Computed values

- triclinic B2Pt13 (P-1, No. 2): DFT-r2SCAN V/N 15.2 Å3/atom